First-principles data

Calculations on Sb2AuTe4 (space group P3m1) with OFR2 (remark: doubtful: it includes the strain energy of another functional's geometry) yield an enthalpy of formation of 0.1 eV atom⁻¹.

Calculations on Hg2Cd3Se3Te2 (space group Cm) with TM (remark: doubtful: it includes the strain energy of another functional's geometry) yield an enthalpy of formation of -0.3 eV atom⁻¹.